DFT results

When the 11 non-hydroxyl O atoms (those within 4 Å of the defect) at interstitial H (charge +1; as a hydroxyl; nearest metals Ga at 2.5 Å, Ga at 2.5 Å, In at 2.7 Å, In at 2.7 Å and In at 3.0 Å) in amorphous phase of InGaZnO4 (3 K/ps quench) is calculated with r2SCAN meta-GGA (remark: not checked against measurements; a learned potential made the glass; without the cell's charged background, about 0.2 eV higher per unit of positive charge), the mean initial-state O 1s binding-energy shift (relative to the same atoms without the defect) is 0.09 eV.
When the 11 O atoms (those within 4 Å of the defect) at an O vacancy holding one H (charge -1; as H on metal; the missing O was bonded to 2 In and 2 Zn; nearest metals In at 2.1 Å, Zn at 2.2 Å, Zn at 2.3 Å, In at 2.4 Å and In at 2.8 Å) in amorphous In-Ga-Zn oxide (In:Ga:Zn = 4:2:3) is calculated with r2SCAN meta-GGA (remark: not checked against measurements; a learned potential made the glass; it may ionize in a larger cell; metals trap two of the electrons, and in HSE06 such forms are almost never as stable as charge +1; without the cell's charged background, about 0.2 eV higher per unit of positive charge), the mean initial-state O 1s binding-energy shift (relative to the same atoms without the defect) is 0.05 eV.